DFT results

near-interface Ge dangling-bond defect in GeO2/Ge(001) (three Ge neighbors) after substitution of P for the undercoordinated atom, at a depth of 1.4 Å in the Ge from interface 2 by HISS (remark: one site in one model; shallow levels aren't counted) => charge state stable for all Fermi levels in the Ge band gap 0.00 e